Simulation summary

With r²SCAN+rVV10 with HSE06 band edges, we obtain for P4/mbm Hf3Ge2(110) on F-43m AlSb(110) (remark: this method failed a lab check: a barrier's change between two metals on one substrate) an n-type barrier height of 0.882 eV and a p-type barrier height of 0.672 eV.

With r²SCAN+rVV10 with HSE06 band edges, we obtain for LuPd (110) on a Si3Ge (112) [diamond structure (110)] substrate (remark: this method failed a lab check: a barrier's change between two metals on one substrate) an n-type barrier height of 0.443 eV and a p-type barrier height of 0.382 eV.

Calculations on LuPd (100) on a NaCl (100) substrate, coincidence cell 2 with r²SCAN+rVV10 with HSE06 band edges (remark: this method failed a lab check: a barrier's change between two metals on one substrate) yield an n-type barrier height of 2.04 eV and a p-type barrier height of 4.65 eV.

Calculations on In (101) on a cubic CuI (110) substrate with r²SCAN+rVV10 with HSE06 band edges (remark: this method failed a lab check: a barrier's change between two metals on one substrate) yield an n-type barrier height of 2.02 eV and a p-type barrier height of 0.537 eV.

Calculations on a Pb (111)/Ca-terminated CaSnO3 (010) (orthorhombic perovskite structure) stack with r²SCAN+rVV10 with HSE06 band edges yield an n-type barrier height of 0.805 eV.

Calculations on a Rh (001)/HfSiO4 (101) (zircon structure) stack with r²SCAN+rVV10 with HSE06 band edges yield an n-type barrier height of 3.90 eV.

Calculations on CaAg (001) on a BAs (111)A substrate, coincidence cell 3 with r²SCAN+rVV10 with HSE06 band edges (remark: this method failed a lab check: a barrier's change between two metals on one substrate) yield an n-type barrier height of 1.24 eV and a p-type barrier height of 0.514 eV.

With r²SCAN+rVV10 with HSE06 band edges, we obtain for Fm-3m Al(110) on P-4m2 Ga2AsP(100) [zincblende (110)] (remark: this method failed a lab check: a barrier's change between two metals on one substrate) an n-type barrier height of 1.20 eV and a p-type barrier height of 0.564 eV.

In experiments on CoSi on Si, the Schottky barrier for electrons is 0.68 eV (n-type) and the Schottky barrier for holes is 0.38 eV (p-type). Calculations on the CoSi/Si (100) interface with r²SCAN with HSE06 band edges yield an n-type barrier height of 0.677 eV and a p-type barrier height of 0.442 eV.

With r²SCAN with HSE06 band edges, we obtain for the Sc5Si3/Si (100) interface an n-type barrier height of 0.170 eV and a p-type barrier height of 0.949 eV.

With r²SCAN+rVV10 with HSE06 band edges, we obtain for Ti2GaC (0001) on an AlGaN2 (010) [wurtzite (10-10)] substrate (remark: this method failed a lab check: a barrier's change between two metals on one substrate) an n-type barrier height of 1.60 eV and a p-type barrier height of 2.79 eV.

Calculations on Ni2Si (100) on a BaTiF6 (10-10) substrate with r²SCAN+rVV10 with HSE06 band edges (remark: this method failed a lab check: a barrier's change between two metals on one substrate) yield an n-type barrier height of 0.588 eV and a p-type barrier height of 6.05 eV.

With r²SCAN+rVV10 with HSE06 band edges, we obtain for RuO2 (100) on a Na2Te (111) substrate, coincidence cell 2 (remark: this method failed a lab check: a barrier's change between two metals on one substrate) an n-type barrier height of 1.96 eV and a p-type barrier height of 0.757 eV.

Calculations on a Ta (110)/HfO2 (210) (polar orthorhombic hafnia structure) stack with r²SCAN+rVV10 with HSE06 band edges yield an n-type barrier height of 1.92 eV.

Calculations on Au (111) on a PbO (100) substrate with r²SCAN+rVV10 with HSE06 band edges (remark: this method failed a lab check: a barrier's change between two metals on one substrate) yield an n-type barrier height of 1.23 eV and a p-type barrier height of 1.67 eV.

With r²SCAN+rVV10 with HSE06 band edges, we obtain for Mo (100) on a ZrSiO4 (100) substrate, coincidence cell 2 (remark: this method failed a lab check: a barrier's change between two metals on one substrate) an n-type barrier height of 1.61 eV and a p-type barrier height of 4.88 eV.

Experiment gives In on GaSb a Schottky barrier for electrons of 0.6 eV (300 K, n-type, highest reported value). With r²SCAN+rVV10 with HSE06 band edges, we obtain for I4/mmm In(101) on F-43m GaSb(110), fit 3 (remark: this method failed a lab check: a barrier's change between two metals on one substrate) an n-type barrier height of 0.555 eV and a p-type barrier height of 0.0598 eV.

Calculations on Pm-3m FeCo(110) on R-3m B(11-20), fit 2 with r²SCAN+rVV10 with HSE06 band edges (remark: this method failed a lab check: a barrier's change between two metals on one substrate) yield an n-type barrier height of 2.09 eV and a p-type barrier height of -0.0414 eV.

With r²SCAN+rVV10 with HSE06 band edges, we obtain for Pt3Ge (211) on a MgO (100) substrate (remark: this method failed a lab check: a barrier's change between two metals on one substrate) an n-type barrier height of 3.85 eV and a p-type barrier height of 2.84 eV.

With r²SCAN+rVV10 with HSE06 band edges, we obtain for Cmmm BiTi8O7(010) on Pnma PbBr2(001) (remark: this method failed a lab check: a barrier's change between two metals on one substrate) an n-type barrier height of 0.0901 eV and a p-type barrier height of 3.42 eV.

Calculations on YSi (001) on a SrSnO3 (001) substrate with r²SCAN+rVV10 with HSE06 band edges (remark: this method failed a lab check: a barrier's change between two metals on one substrate) yield an n-type barrier height of -0.187 eV and a p-type barrier height of 3.76 eV.

With r²SCAN+rVV10 with HSE06 band edges, we obtain for single-layer MoTe2 in contact with HfN (100) (remark: this method failed a lab check: a barrier's change between two contacts, against spectra) an n-type barrier height of 0.515 eV and a p-type barrier height of 0.861 eV.

Calculations on IrGe (011) on a TaRuSb (110) substrate with r²SCAN+rVV10 with HSE06 band edges (remark: this method failed a lab check: a barrier's change between two metals on one substrate) yield an n-type barrier height of 0.461 eV and a p-type barrier height of 0.785 eV.

Calculations on the Dy/AlGaSb2 (001) interface with r²SCAN with HSE06 band edges (remark: this method failed a lab check: a barrier's change between two contacts on one III–V crystal; this method failed a lab check: a barrier's change between two nitrides or other such compounds on Si or Ge; 4f levels left out) yield an n-type barrier height of -0.00710 eV and a p-type barrier height of 0.855 eV.

With r²SCAN+rVV10 with HSE06 band edges, we obtain for C2/m Ni3Sn4(001) on Pm-3m SrTiO3(100) (remark: this method failed a lab check: a barrier's change between two metals on one substrate) an n-type barrier height of 0.278 eV and a p-type barrier height of 3.06 eV.

With r²SCAN+rVV10 with HSE06 band edges, we obtain for Pm-3m ScPt3(100) on F-43m CuI(100) (remark: this method failed a lab check: a barrier's change between two metals on one substrate) an n-type barrier height of 2.01 eV and a p-type barrier height of 0.549 eV.

Calculations on NiGa on CdSe(10-10) with r²SCAN with HSE06 band edges (remark: this method failed a lab check: a barrier's change between two contacts on one III–V crystal; this method failed a lab check: a barrier's change between two nitrides or other such compounds on Si or Ge) yield an n-type barrier height of 0.136 eV and a p-type barrier height of 1.28 eV.

With r²SCAN+rVV10 with HSE06 band edges, we obtain for VB2 (10-12) on a GaSb (110) substrate (remark: this method failed a lab check: a barrier's change between two metals on one substrate) an n-type barrier height of 0.453 eV and a p-type barrier height of 0.161 eV.

Calculations on the Pt2Ge/InAs (100) interface with r²SCAN with HSE06 band edges (remark: this method failed a lab check: a barrier's change between two contacts on one III–V crystal; this method failed a lab check: a barrier's change between two nitrides or other such compounds on Si or Ge) yield an n-type barrier height of -0.367 eV and a p-type barrier height of 0.616 eV.

Calculations on the Hf/BeTe (001) interface with r²SCAN with HSE06 band edges (remark: this method failed a lab check: a barrier's change between two contacts on one III–V crystal; this method failed a lab check: a barrier's change between two nitrides or other such compounds on Si or Ge) yield an n-type barrier height of 1.02 eV and a p-type barrier height of 1.39 eV.

With r²SCAN+rVV10 with HSE06 band edges, we obtain for P6422 TaSi2(0001) on P63mc AlN(11-20), fit 2 (remark: this method failed a lab check: a barrier's change between two metals on one substrate) an n-type barrier height of 2.47 eV and a p-type barrier height of 3.18 eV.

With r²SCAN with HSE06 band edges, we obtain for the Zr/GaP (100) interface (remark: this method failed a lab check: a barrier's change between two contacts on one III–V crystal; this method failed a lab check: a barrier's change between two nitrides or other such compounds on Si or Ge) an n-type barrier height of 0.866 eV and a p-type barrier height of 1.37 eV.